DFT results

1. C12H8Br2AuN4 (P-1): r2SCAN+D3(BJ) mass density 2.777 g/cm3, average nearest-neighbor distance 1.287 Å, cell length a 7.187 Å, b lattice parameter 7.301 Å, cell parameter along the c axis 7.961 Å, average Au-site bond length (2 nearest neighbors) 2.097 Å
2. Ca2In3GaB4O14 (R3): v2-sregTM theoretical minimum direct band gap 2.877 eV
3. AgPbSeF (P4/nmm), -2% biaxial strain in the (001) plane: hybrid DFT (HSE06) theoretical minimum direct band gap 2.401 eV, strain energy 5.107 meV per atom, average in-plane stress (tensile positive) -1.921 GPa
4. Sc3Ni2Hg (P4/mmm): BEEF-vdW DOS near EF (about ±0.2 eV) 0.743 states/eV per atom
5. C4H9PO4Se (Pc), at 2 GPa: PET-OMat-S+D3(BJ) (machine-learned potential) volume 9.9 A^3/atom
6. PdNb2Se6 (C2/m), +0.75% biaxial strain in the (100) plane: OFR2 DOS near EF (about ±0.2 eV) 0.553 states/eV per atom
7. Fe5Ir (Cmmm): DFT-PBEsol cell length a 4.041 Å, b lattice parameter 8.639 Å, cell parameter along the c axis 4.042 Å, mass density 11.10 g/cm3, average nearest-neighbor distance 2.461 Å, distance from iridium to the closest atom in its first coordination shell 2.500 Å
8. Ti6C3S2 (C2/m), -1% biaxial strain in the (100) plane: DFT (r2SCAN) cell length a 5.515 Å, b lattice parameter 9.400 Å, cell parameter along the c axis 5.811 Å, mass density 4.490 g/cm3, average nearest-neighbor distance 2.158 Å, distance from carbon to the closest atom in its first coordination shell 2.092 Å
9. Sc2O3 (C2/m), +2.4% shear strain between [001] and [010]: hybrid DFT (HSE06) theoretical band gap Eg 5.51 eV; vs experiment: unstrained Sc2O3 (Ia-3): band gap 5.9 eV (single crystal)
10. MgSn3PbSe5 (Cm), +0.5% uniaxial strain along [001]: optPBE-vdW theoretical band gap Eg 0.25 eV
11. Zr2Pt2Se7Te (P3m1), +1.2% shear strain between [1-100] and [11-20]: rev-vdW-DF2 DOS near EF (about ±0.4 eV) 0.289 states/eV per atom, strain energy 0.475 meV per atom, τ 0.539 GPa
12. SrSiO3 (Pm-3m), -1.5% biaxial strain in the (001) plane, other dimensions held: hybrid DFT (HSE06) theoretical band gap Eg 5.22 eV
13. Hf3Al5 (Pmmm): DFT (LDA) DOS near EF (about ±0.2 eV) 0.493 states/eV per atom
14. ScP (P-6m2): RPA@r2SCAN energy relative to the NiAs-type phase 237.3 meV per atom
15. MgAuBi (P63/mmc): SCAN DOS near EF (about ±0.2 eV) 0.420 states/eV per atom
16. BaMoWO6 (P-31c): DFT-PBEsol DOS near EF (about ±0.4 eV) 0.386 states/eV per atom, spin polarization near the Fermi level 78.70 %, largest local magnetic moment (spin contribution) 1.402 Bohr magnetons, energy per atom referenced to the P312 atomic arrangement 0.093 meV per atom
17. Sr4MgZn3Ge4 (C2/c): hybrid DFT (HSE06) (remark: doubtful: it includes the strain energy of another functional's geometry) energy per atom referenced to the Imm2 atomic arrangement -1.168 meV per atom
18. Co2GaGe (Fm-3m): BEEF-vdW DOS near EF (about ±0.2 eV) 0.380 states/eV per atom, average vF 4.861 10⁵ m/s, spin polarization near the Fermi level 28.93 %, Voigt–Reuss–Hill shear modulus 49.07 GPa, Young's modulus E in the Hill approximation 133.5 GPa, c11 231.0 GPa
19. MgZn7O8 (Cm), +1.6% biaxial strain in the (100) plane: DFT (r2SCAN) maximum distance from O to its first-shell neighbors 1.998 Å, relative change in the (100) interplanar spacing -1.909 %
20. MgLa3O (Pm-3m), at 0.5 GPa: vdW-DF2 volume 28.5 A^3/atom
21. Ba2PdO2F2 (I4/mmm): hybrid DFT (HSE06) (remark: doubtful: it includes the strain energy of another functional's geometry) E_form -2.68 eV per atom
22. Mg2Ni2Ga3 (C2/m): PET-OMat-S (machine-learned potential) volume 15.7 A^3/atom
23. V3Fe2Pt (P3m1): SCAN (remark: doubtful) magnetic moment per atom 0.38 μB/atom
24. Ba2CoZnO2S2 (P3m1): optB88-vdW (remark: doubtful: it includes the strain energy of another functional's geometry) E_form -1.95 eV per atom
25. TaCrIrNi (Pmmm): DFT (LDA) E_form -0.29 eV per atom
26. CoAu3In3Sn (Pmm2), spins ferromagnetic: optPBE-vdW theoretical band gap Eg 0.00 eV
27. In2AlAs3 (Cmcm), on the lattice of In2AlSb3: DFT (LDA) theoretical band gap Eg 0.00 eV
28. HfTi3N2 (P4mm): optB86b-vdW DOS near EF (about ±0.2 eV) 0.528 states/eV per atom
29. YZnAl4 (F-43m): hybrid DFT (HSE06) theoretical band gap Eg 0.00 eV
30. K2SrSb2O7 (I4/mmm): DFT-PBEsol (remark: without LO-TO splitting) highest phonon wavenumber at q = 0 (without LO–TO splitting) 739 cm⁻¹
31. NbMo2Si3C6 (P3m1): DFT (r2SCAN) DOS near EF (about ±0.4 eV) 0.334 states/eV per atom
32. Cs2NaZnF6 (Fm-3m): r2SCAN+SOC volume 16.5 A^3/atom